Computed values

crystal, system, method, average transverse effective charge Z*_T of Tb [e], average transverse effective charge Z*_T of Hf [e], average transverse effective charge Z*_T of O [e]
Tb-doped monoclinic HfO2 (P21/c) with Tb on 18.8% of cation sites and charge-compensating vacancies on 4.69% of O sites, "stress-free, one quasi-random Hf26Tb6O61 cell", r²SCAN+rVV10, 3.92, 5.04, -2.54